Computed values

| compound | space group | system | theory | remark | result |
|---|---|---|---|---|---|
| GaAlB2P4 | Cm | (010)-oriented surface, 7.0 Å slab | DFT-PBEsol | - | CBM depth below vacuum 4.8 eV |
| BaMg6Zn4 | P-6m2 | neutral Mg interstitial, 33-atom cell | DFT-r2SCAN | - | DOS near EF (about ±0.4 eV) 0.352 states/eV per atom |
| NaAuPbTe2 | P-1 | neutral interstitial lead, 30-site supercell | DFT-PBEsol | doubtful | calculated largest energy gap near the Fermi level 0.289 eV |
| FeTeO3F | P2_1/c | neutral interstitial copper, 48-site supercell | DFT-r2SCAN | not the ground state | M_tot per cell 39 μ_B; maximum local spin moment 4.047 μ_B |
| HfZr6N7 | I4/mmm | O substituting for N (site 2 of 4), 7.14% O | DFT-r2SCAN | - | a 3.233 Å; cell parameter along the c axis 32.11 Å; average nearest-neighbor distance at the 6-coordinate dopant site 2.308 Å; relative change in mean atomic volume -0.035 % |
| K2NaSbO4 | I-4 | - | DFT-PBEsol | without LO-TO splitting | maximum zone-center phonon frequency (no LO-TO splitting) 698 cm^-1 |
| Zn2VO4 | C2/m | - | DFT-HSE06 | doubtful | calculated bandgap 2.8 eV |
| HfVPd3Te10 | P1 | neutral vacant tellurium site (site 9 of 10), 30-site supercell | DFT-PBEsol | - | mean radial shift ⟨Δr⟩ of the defect's first neighbours (negative if inward) 0.124 Å; maximum host-atom displacement 0.253 Å |